Computed values

[r2SCAN] WRu₄Al₃ (I4/mmm, no. 139), -0.75% uniaxial strain along [100] (remark: without LO-TO splitting): highest phonon wavenumber at q = 0 (without LO–TO splitting) = 377 cm-1
[r2SCAN] Zn₂As₃Br (C2/c, no. 15): ⟨d⟩ from the Zn site to its 4 NNs = 2.504 angstrom